First-principles data

low-density non-crystalline InGaZnO4 (mass density 5.53 g/cm³), O atom (bonded to 1 In, 1 Ga and 2 Zn; to 1 In, 1 Ga and 1 Zn without the defect; 2.52 Å from the defect) at an O vacancy holding two H (charge +2; as one H on metal and a hydroxyl; the missing O was bonded to 1 Ga and 2 Zn; nearest metals Ga at 2.1 Å, Zn at 2.2 Å, Zn at 2.5 Å, Zn at 3.3 Å and Ga at 3.9 Å) | r2SCAN meta-GGA (remark: such values missed their lab check; a learned potential made the glass; the sign means little, as η is near 1) | electric quadrupole coupling constant C_Q of the O-17 nucleus 2.63 MHz | asymmetry ηQ of the quadrupole coupling tensor 0.96